Computed values

hydroxyl-covered anatase TiO₂(001) with a terminal OH density of 4.7 × 10¹⁴ cm⁻², surface O atom (bonded to Ti, and to Mg of the adsorbate; 0.3 Å below the adsorbate-free surface's top heavy atom) beside the adsorbed product of the step O-H* + MgCp2 → O-Mg(C5H5)* + CpH, 0.78 nm⁻² coverage by r²SCAN+rVV10 (remark: the real surface's full reconstruction is left out; the product may have lower forms) → internuclear distance of the oxygen-titanium bond 1.68 angstrom, O(surface)-Mg(adsorbate) bond distance 1.96 angstrom